[HSE06 on r2SCAN geometries] amorphous In-Ga-Zn oxide (In:Ga:Zn = 1:4:1), O atom (bonded to 2 Ga and 1 Zn; 2.70 Å from the defect) at an O vacancy (charge +2; the missing O was bonded to 1 Ga and 2 Zn; nearest metals Ga at 2.2 Å, Zn at 2.4 Å, Zn at 2.6 Å, Ga at 3.2 Å and Ga at 3.5 Å) (remark: such values missed their lab check; a learned potential made the glass; includes a lasting rearrangement of the glass): electric quadrupole coupling constant C_Q of the O-17 nucleus = 5.30 MHz
[r2SCAN with semicore states] amorphous In-Ga-O with In:Ga = 1:5, O atom (bonded to 3 Ga at 1.83 to 1.87 Å), defect-free, melt-quenched sample 4 (remark: such values missed their lab check; a learned potential made the glass): electric quadrupole coupling constant C_Q of the O-17 nucleus = 5.58 MHz
[r²SCAN] amorphous In-Ga-O with In:Ga = 1:2, O atom (bonded to 2 In and 1 Ga; 3.47 Å from the defect) at an O vacancy (charge 0; the missing O was bonded to 2 Ga; nearest metals Ga at 1.6 Å, Ga at 1.7 Å, Ga at 2.6 Å, In at 3.3 Å and In at 3.5 Å) (remark: such values missed their lab check; a learned potential made the glass): electric quadrupole coupling constant C_Q of the O-17 nucleus = 5.79 MHz, ηQ = 0.41
[LAK on r2SCAN geometries] amorphous Ga-Zn oxide (Ga:Zn = 5:1), O atom (bonded to 2 Ga and 1 Zn at 1.82 to 1.97 Å) (the higher in coupling of 2 such), defect-free, quenched sample 4 (remark: such values missed their lab check; a learned potential made the glass): electric quadrupole coupling constant C_Q of the O-17 nucleus = 5.35 MHz
[LAK on r2SCAN geometries] amorphous Ga-Zn-O with Ga:Zn = 2:1, O atom (bonded to 1 Ga and 2 Zn at 1.82 to 1.98 Å), defect-free, melt-quenched sample 3 (remark: such values missed their lab check; a learned potential made the glass): electric quadrupole coupling constant C_Q of the O-17 nucleus = 4.47 MHz